TS2 of the aqueous MoO2(OH)-OMoO2OH + F⁻ reaction (Mo–O cleavage, cluster model of MoO3), 4 further explicit waters, etchant at 1 mol/L, a path on which the metal first binds the new group; at this point: Mo-O breaks and H transfer
functional: ωB97M-V/SMD//B3LYP-D4
Mo(central)–O(leaving) Wiberg index: 0.09
IAO partial charge of the central Mo: 1.90 e
IAO charge on the leaving O: -0.79 e

third transition state (TS3) in the mechanism by which H3PO4 breaks the Mo–O bond of MoO2(OH)-OMoO2OH (a cluster representing MoO3) in water, 4 further explicit waters, etchant at 1 mol/L, a path on which the metal first binds the new group; at this point: Mo-O breaks
functional: ωB97M-V/SMD//B3LYP-D4
Mo(central)–O(leaving) Wiberg index: 0.04
IAO partial charge of the central Mo: 1.92 e
IAO charge on the leaving O: -0.79 e